Formula & Symmetry & System & Method & Result \\
\hline
zircon-type ScVO4 & I41/amd & - & r²SCAN & mean lattice thermal conductivity at 300 K 4.433 W/(m K); lattice thermal conductivity across the c axis at 300 K 4.541 W/(m K); lattice thermal conductivity along the c axis at 300 K 4.217 W/(m K); mean lattice thermal conductivity at 300 K with a single isotope of each element 4.437 W/(m K) \\
Sn2Si2CGe3 & Amm2, no. 38 & -4.5% uniaxial strain along [001] & GGA-PBEsol & volume 21.0 Å³/atom \\
MgTi2Sn & P4/mmm & on the lattice of MgSc2Sn & vdW-DF-C09 & calculated band gap 0.00 eV \\
scandium monosilicide & Cmcm, no. 63 & on the lattice of YSi & DFT-LDA & calculated band gap 0.00 eV \\
ordered Cd0.25Hg0.75Se0.75Te0.25 & Cm, no. 8 & - & GGA-PBEsol & bulk modulus 47 GPa \\
Ru2PtIn & I4/mmm, no. 139 & - & HSE & density of states within about 0.2 eV of the Fermi level 0.777 states/eV per atom; mean Fermi velocity 3.738 10⁵ m/s \\
Ga3AlSbN3 & Pm, no. 6 & - & MACE-MPA-0 (machine-learned potential) & shear modulus (Hill average) 27.42 GPa; Young's modulus (Hill average) 70.75 GPa; Poisson's ratio (Hill average) 0.290; longitudinal speed of sound in a polycrystal 4.238 km/s; transverse speed of sound in a polycrystal 2.305 km/s; elastic Debye temperature 303.3 K \\
KNa2POS3 & Cm, no. 8 & +4.5% biaxial strain in the (001) plane, other dimensions held & GGA-PBEsol & static permittivity 9.9 \\
ordered In0.8Al0.2As0.2Sb0.8 & R3m, no. 160 & - & GGA-PBEsol & shear modulus (Hill average) 22.15 GPa; Young's modulus (Hill average) 57.37 GPa; elastic constant C11 79.74 GPa; elastic constant C12 32.86 GPa; elastic constant C13 26.91 GPa; elastic constant C33 86.50 GPa \\
ordered Sn0.5Si0.5O2 & I-4, no. 82 & - & MACE-MPA-0 (machine-learned potential) & volume 18.6 Å³/atom \\
MoCo3 & P6_3/mmc, no. 194 & on the lattice of MoRh3 & GGA-PBEsol & density of states within about 0.2 eV of the Fermi level 1.025 states/eV per atom; spin polarisation near the Fermi level -4.64 %; largest spin moment on one atom 0.627 μB \\
ScTa2Al4 & I4/mmm, no. 139 & - & AM05 & volume 17.4 Å³/atom \\